Calculated properties

Crystal	Symmetry	System	Functional	Remark	Result
α-quartz SiO2(0001) with 9.7 geminal silanols per nm²	-	ordered monolayer of the aminosilane C14H16F17NSi (O-H* + R-SiMe2(NMe2) → O-SiMe2R* + HNMe2, R = 1H,1H,2H,2H-perfluorodecyl)	r2SCAN+rVV10 on rev-vdW-DF2 geometries	not checked against measurements; a small difference, which magnifies errors	reaction energy ΔEr per molecule inserted into the monolayer (from 1.95 to 2.44 molecules/nm², negative if downhill) -1.0 eV; reaction energy ΔEr per molecule inserted into the monolayer (from 2.44 to 3.25 molecules/nm², negative if downhill) 1.6 eV
bare TiN(100)	-	reaction AlMe3 → C3H8Al* + H* (by C-H scission, with the H going to the surface's N; AlMe3 = trimethylaluminium), 1.16 nm² cell	r2SCAN+rVV10	not checked against measurements; the product is barely a minimum	final-state energy with products adsorbed, relative to reactants at infinite separation -0.67 eV
monoclinic ZrO2	P21/c	Fe on Zr's site, charge +1, spin 5/2, about C1 symmetry, nucleus: O with 1 Fe at 1.80 Å and 2 Zr at 2.17 to 2.21 Å, 1.8 Å from the atom with the most spin	PBEsol on HSE06 geometries	not a gapped ground state in this method	¹⁷O isotropic hyperfine coupling constant -4.01 MHz; oxygen-17 anisotropic hyperfine constant b, defined by A∥ = a + 2b -4.52 MHz; nuclear quadrupole coupling constant of ¹⁷O -3.41 MHz; spin density integrated over the atom's Voronoi cell 0.231 electrons
a-Si3N4 with 4.3 NH2/nm² and 4.3 NH/nm²	-	reaction Ru(chd)(CO)3 → RuC9H8O3(NH2)* (in which the surface's Si-N bond parts, with what it took from the surface in brackets; Ru(chd)(CO)3 = tricarbonyl(1,3-cyclohexadiene)ruthenium) at a full inhibitor layer of butanal (bound by butanal → C4H8O*; 0.9 per nm²), supercell area 1.16 nm², p_gas = 10 Pa	transition-state theory on HSE06-D3(BJ)//r2SCAN+rVV10	not checked against measurements; its edge-sharing tetrahedra may be unusually reactive; one patch of a glass that a learned potential made; the product can fall back, so it assumes a further step that takes 1 s; the slab has a lower form; with estimated vibrations	log10 of the net turnover frequency in s⁻¹ at 150 °C, neglecting competing reactions -16.3; log10 of the net turnover frequency in s⁻¹ at 250 °C, neglecting competing reactions -16.3; log10 of the net turnover frequency in s⁻¹ at 350 °C, neglecting competing reactions -16.2
N adsorbed on clean Ir(111), coverage 1.3 nm⁻²	-	0.76 nm² slab cell	RPBE//r2SCAN+rVV10	r2SCAN+rVV10 missed its lab check on level shifts	E_vac − EF 5.38 eV; shift in work function (ΔΦ) caused by the surface modification 0.02 eV
polar orthorhombic (Pca21) ZrO2 with Y on 3.12% of the cation sites and F on 1.56% of the anion sites	-	stress-free, one quasi-random Zr31YO63F cell, uniform polarization reversal with oxygen crossing the cation planes, through Pbcm	r2SCAN+rVV10	-	mean displacement of the anion sublattice relative to the cation sublattice 0.702 Å; effective charge of an anion over its travel -1.99 e
In-Ga-Zn oxide (amorphous, 3:2:1 metal atomic ratio)	-	Zn atom (bonded to 4 O; 3.11 Å from the defect) at interstitial H (charge -1; as H on metal; nearest metals Zn at 1.8 Å, In at 1.9 Å, Ga at 2.9 Å, Zn at 3.1 Å and In at 3.1 Å)	r2SCAN	not checked against measurements; a learned potential made the glass; usually not the lowest form at this charge; without the cell's charged background, about 0.2 eV higher per unit of positive charge; with the core hole its sign may differ	Zn 1s binding energy shift without final-state effects, relative to the Zn average in the defect-free film -0.30 eV; initial-state Zn 1s core-level shift (CLS) from the same atom's binding energy in the pristine structure 0.27 eV
aluminium nitride	P63mc, no. 186	primary knock-on aluminum atom, wurtzite-type, 192-atom supercell at 0 K, one trajectory with recoil energy 20.6 eV, recoil atom 4-fold coordinated by N, moving toward one bonding partner ~3° off their bond axis, 3° from head-on with a bonding partner, polar angle 108° from c, N atom 1.9 Å along the launch line and 0.1 Å off it	r2SCAN molecular dynamics	-	distance between the recoiling atom and its original site 3.78 fs into the recoil 0.45 Å; distance between the recoiling atom and its original site 4.81 fs into the recoil 0.55 Å; distance between the recoiling atom and its original site 7.3 fs into the recoil 0.76 Å; distance between the recoiling atom and its original site 11.38 fs into the recoil 0.90 Å; distance between the recoiling atom and its original site 15.92 fs into the recoil 0.95 Å; distance between the recoiling atom and its original site 23.72 fs into the recoil 0.91 Å
SiHI3/C49-TiSi2(021) (Si-terminated, a < c < b)	-	-	rev-vdW-DF2	this method missed its lab check	chemisorption or physisorption energy (negative if bound) -0.66 eV; ΔE_form with HI, SiH4 and H2 gases as the energy reference -2.67 eV
4H-SiC	P63mc	interstitial H, 4H polytype, charge +1	HSE06	rough, as an atom is too loosely held to be harmonic	spring constant for stretching between hydrogen and the closest carbon atom 24.7 eV/Å²; spring constant for stretching between hydrogen and the closest silicon atom 5.5 eV/Å²; radial H–C force constant kr (2nd closest neighbouring C atom) 0.2 eV/Å²; radial force constant kr between H and each of the 2nd to 3rd closest neighbouring Si atoms 3.0 eV/Å²; radial force constant per pair for the 3rd to 4th shortest H–C distances -0.1 eV/Å²
3C-gallium(III) phosphide	-	B substitutional on P (B_P), q = -2	r2SCAN	-	B displacement from the ideal lattice site 0.00 Å
isolated slab with 6 metal-atom layers built from bulk ferroelectric Pca21 Hf0.5Zr0.5O2 in the (001) orientation	-	polar axis c, Hf and Zr in alternate planes, 1×2 cell, with 2 × (OH⁻ added on the positive face and H⁺ added on the negative face), doped with 1 Sr for Hf and 1 O vacancy per 53 Å² cell, dopants in the middle layers	LDA on r2SCAN+rVV10 geometries	not checked against measurements; the doped film is only metastable; sensitive to the arrangement of H; its sign can depend on which middle layer the dopants took	vacuum-level offset of the doped film minus that of the undoped film (positively polarized surface relative to negatively polarized surface) -0.42 eV
a-InGaZnO4	-	O atom (bonded to 1 In, 1 Ga and 2 Zn; 2.65 Å from the defect) at an O vacancy holding one H (charge -1; as H on metal; the missing O was bonded to 2 In, 1 Ga and 1 Zn; nearest metals In at 1.6 Å, In at 2.0 Å, Zn at 2.2 Å, Ga at 3.3 Å and Ga at 3.4 Å)	r2SCAN	not checked against measurements; a learned potential made the glass; metals trap two of the electrons, and in HSE06 such forms are almost never as stable as charge +1; without the cell's charged background, about 0.2 eV higher per unit of positive charge; with the core hole its sign may differ	O 1s binding energy shift without final-state effects, relative to the O average in the defect-free film -0.02 eV; initial-state O 1s core-level shift (CLS) from the same atom's binding energy in the pristine structure 0.16 eV
fluorine substituting for oxygen in amorphous indium gallium zinc oxide (In:Ga:Zn = 10:1:1)	-	O site originally coordinated by three In atoms at 2.01, 2.12 and 2.14 Å	HSE06	a learned potential made the glass; not checked against measurements; one site in one model	reaction energy for filling the oxygen vacancy with ½F2 (charge state 0 → +1, Fermi level at the CBM, negative if favorable) -4.02 eV; reaction energy for filling the oxygen vacancy with ½F2 (charge state +2 → +1, Fermi level at the CBM, negative if favorable) -4.31 eV
wet-etch reaction in which aqueous HF2⁻ breaks the Ge-Ge bond of germanium modeled as a GeH2(GeH3)-GeH3 cluster	-	3 more waters included explicitly, 1 mol dm⁻³ etchant, proceeds directly with no adduct	ωB97M-V/SMD//B3LYP-D4	this method missed its lab check; the change with temperature is unreliable; a lower path may exist; ωB97M-V's barriers for Ge and SiGe are far above those from measured etch rates	largest free energy barrier at 80 °C measured from the reactants or any preceding minimum 153.4 kJ mol⁻¹; log10 of the Eyring rate constant per bond (s⁻¹) at 80 °C and 1 M etchant -9.8
CoSi2(111) (bare, Si-Co-Si termination)	-	N atom (bonded to 2 H, and to Si and Co of the surface) of intact adsorbed NH2, adsorbate coverage of 0.91 per nm²	r2SCAN ΔSCF on r2SCAN+rVV10 geometries	its lab check passed, but had no case like this	N 1s binding energy (referenced to the Fermi level, calibrated to one measured line) 398.71 eV